Computed values

4-layer stack of H-MoTe2 in AbA BcB CaC AbA stacking, sites lettered from the bottom, anions in capitals, doped by two symmetric gates, carriers at 300 K, atoms held fixed | rev-vdW-DF2 with spin-orbit coupling (remark: not checked against measurements) | fraction of the added charge held by layer 3 from the bottom with the stack doped to 1×10¹³ holes per cm²: 0.23 | fraction of the added charge held by layer 4 from the bottom with the stack doped to 1×10¹³ holes per cm²: 0.60 | fraction of the added charge held by layer 1 from the bottom with the stack doped to 0.3×10¹³ holes per cm²: 0.01 | fraction of the added charge held by layer 2 from the bottom with the stack doped to 0.3×10¹³ holes per cm²: 0.05 | fraction of the added charge held by layer 3 from the bottom with the stack doped to 0.3×10¹³ holes per cm²: 0.20 | fraction of the added charge held by layer 4 from the bottom with the stack doped to 0.3×10¹³ holes per cm²: 0.74
In3AlAs4 (P-43m), Na on the In site (NaIn), an ordered alloy | DD-RSH-CAM (remark: may be too deep; a charge may not be stable) | emission bandwidth at 300 K for electron capture by a center of charge -1: 0.27 eV
methyl-terminated OSG (SiCOH) with Me/Si = 1.0 (Si22C22O33H66 cell), reaction Si-CH3 + H2O → Si-OH + CH4 of one molecule with one Si-CH3 bond, lowest found in a search over such bonds | PBE0-D3(BJ) on r²SCAN+rVV10 geometries (remark: the same calculation in r2SCAN+rVV10 missed its lab check on reaction energies; the glass is a bond-switching model) | reaction energy E_rxn (w.r.t. the isolated molecule and bare glass, by-product outgassed, negative if downhill): -1.28 eV
ZrO2, o-phase, Pbca, antipolar, clamped to the polar phase's (111) plane at 0% biaxial strain, in its own lowest orientation | r²SCAN (remark: not checked against measurements) | ΔE vs. polar Pca21 film: -9.2 meV per formula unit
α-cristobalite SiO2(101) with 4.9 single silanols per nm², band of the bend of OH bonded to Si (mixed with the motion of the slab's own bonds; the higher in wavenumber of 2 such; one mode per cell) at the reacting site before the step O-H* + Si(nPr)Cl3 → O-SiCl3* + C3H8, 1.6 nm² cell | GGA-PBEsol (remark: such values missed their lab check in r2SCAN+rVV10) | harmonic wavenumber: 990 cm-1
breaking of the Ge-Si bond in a cluster model of SiGe, Ge(OH)2F-SiH3, on reaction with OH⁻ in the aqueous phase, 3 further explicit waters, etchant at 1 mol/L, associative path | r²SCAN-D4/SMD//B3LYP-D4 (remark: this method missed its lab check; the change with temperature is unreliable; ωB97M-V's barriers for Ge and SiGe are far above those from measured etch rates) | decadic logarithm of the Eyring–Polanyi rate per bond in s⁻¹ at 80 °C with etchant at 1 mol dm⁻³: -4.2
Ru (P63/mmc), P_Ru at an edge ⟨a⟩ dislocation with a prismatic glide plane, Burgers vector 1/3⟨11-20⟩, line along [0001], glide plane (1-100), one defect per 8.5 Å of line | GGA-PBEsol (remark: the same calculation in r2SCAN missed its lab check in other metals) | segregation energy to the dislocation, sign chosen so that positive means attraction: 2.27 eV
Ge(GeH3)F2-H oxidation at the Ge-H bond (Ge cluster model, oxidant: AcOOH, solvent: water), 3 further explicit waters, etchant at 1 mol/L, one-step oxidation | LC-ωPBE-D3(BJ)/SMD//B3LYP-D4 (remark: this method missed its lab check) | free energy of the pre-reaction complex with respect to the isolated reactants at 25 °C: 26.6 kJ/mol | Gibbs energy of the transition state relative to the separated reactants (2 Ge-O bonds form, H-O forms, Ge-H breaks, O-O breaks and 2 H transfers, 25 °C): 162.3 kJ/mol | Gibbs free energy of the product complex relative to the separated reactants at 25 °C: -370.0 kJ/mol
amorphous Al2O3 on amorphous InGaZnO4, C on O's site with added H (charge +4; spin moment 1 μB; 0.4 Å into the amorphous InGaZnO4 from the interface; nearest its centre are C at 0.5 Å, H at 0.5 Å and O at 1.6 Å) in a stack | PBEsol on HSE06 geometries (remark: atoms' shifts narrowly missed their lab check; one small model of the interface; includes a wider rearrangement of the stack; atoms move off their sites; a lower structure may be missing) | initial-state Ga 2p binding energy shift due to the defect, for a single atom 2.9 Å from the defect centre: 1.10 eV | initial-state Al 2p binding energy shift due to the defect, for a single atom 2.9 Å from the defect centre: 0.82 eV | defect-induced initial-state O 1s binding-energy shift for one atom 3.0 Å from the defect center (lower-valued of 2 site types at that distance): 0.74 eV | initial-state ΔBE(O 1s) due to the defect (single atom, higher ΔBE of 2 site types 3.0 Å from defect center): 1.34 eV | initial-state Ga 2p binding energy shift due to the defect, for a single atom 3.1 Å from the defect centre: 1.04 eV | initial-state Ga 2p binding energy shift due to the defect, for a single atom 3.2 Å from the defect centre: 1.10 eV
InGaZnO4 (P2/m), vanadium on the Ga site, Ga and Zn ordered in rows, charge +1, spin 1/2, about Cs symmetry, nucleus: Zn with 4 O at 1.96 to 2.02 Å, 3.25 Å from the atom with the most spin, mean of 2 alike | HSE | eQV_zz/h (⁶⁷Zn): -7.55 MHz | ηQ: 0.64 | N↑ − N↓ in the atom's Voronoi cell: 0.002 electrons | s contribution to the site's PAW-sphere spin magnetisation: 0.001 electrons | atomic p spin population ρp (PAW sphere): 0.001 electrons
CH2CH* → CH2C* + H* on the Si-terminated NbSi2(10-12) surface | rev-vdW-DF2 (remark: the barrier may be far too high, as the path may not begin at the reactant's lowest pose) | transition-state C–H bond length for the bond being broken: 1.54 Å | absolute value of the transition-state imaginary frequency, frozen slab: 1037 cm-1 | net QTAIM charge on the adsorbate in the transition state: -1.46 e | ZPE correction to Ea,fwd: -0.14 eV
gas-phase reaction SnH2(AsH3) → SnH2 + AsH3 | a collision-limit estimate on CCSD(T)//PBE0-D3(BJ) (remark: not checked against measurements) | log10 of the upper-bound first-order rate constant (s⁻¹) in the high-pressure limit at 200 °C: 10.9 | log10 of the upper-bound first-order rate constant (s⁻¹) in the high-pressure limit at 300 °C: 11.7 | log10 of the upper-bound first-order rate constant (s⁻¹) in the high-pressure limit at 400 °C: 12.3